Task: estimate the r2SCAN result for the (001) surface of Ga2Ti2O7 (P21/c).
Answer: specific surface energy 0.80 J/m2